## borophosphosilicate glass with three B and two P to 14 Si (modelled as Si28B6P4O75), reaction B-O + H2 → B-H + H-O of one molecule with one B-O bond, at one 1.37 Å bond picked for a low transition state, with the attacked B bonded to 3 O, and the leaving O to 1 B and 1 Si at an angle of 129° to the bond
r2SCAN+rVV10 results
remark: the glass is a bond-switching model
change in zero-point energy on forming the prereaction complex from the gas-phase molecule and the empty glass: 0.16 eV
ZPVE contribution to the reaction energy ΔE_r (w.r.t. the gas-phase reactant and guest-free glass): 0.28 eV

## porous organosilicate glass (SiCOH) with two methyl groups to three Si (modelled as Si27C18O45H54), reaction Si-CH3 + H2 → Si-H + CH4 of one molecule with one Si-CH3 bond, at one 1.83 Å bond picked as typical, with the attacked Si bonded to 3 O and 1 C, and the leaving C to 3 H and 1 Si at angles of 110°, 110° and 112° to the bond
r2SCAN+rVV10 results
remark: the glass is a bond-switching model
change in zero-point energy on forming the prereaction complex from the gas-phase molecule and the empty glass: 0.03 eV
zero-point contribution to the reaction energy (referenced to the isolated molecule and the empty glass, by-product in the gas phase): 0.19 eV

## non-crystalline HfO2, reaction Hf-O + H2 → Hf-H + H-O of one molecule with one Hf-O bond, one typical site with d(Hf–O) = 2 Å, CN(attacked Hf) = 5 O, CN(leaving O) = 4 Hf, ∠Hf–O–Hf = 102°, 108° and 123° to this bond
r2SCAN+rVV10 results
remark: a learned potential made the glass; other bonds change too
change in zero-point energy on forming the prereaction complex from the gas-phase molecule and the empty glass: 0.24 eV

## phosphosilicate glass with one P to eight Si (modelled as Si32P4O74), reaction Si-O + HBr → Si-Br + H-O of one molecule with one Si-O bond, at one 1.63 Å bond picked for a low transition state, with the attacked Si bonded to 4 O, and the leaving O to 2 Si at an angle of 126° to the bond
r2SCAN+rVV10 results
remark: the glass is a bond-switching model
change in zero-point energy on forming the prereaction complex from the gas-phase molecule and the empty glass: 0.05 eV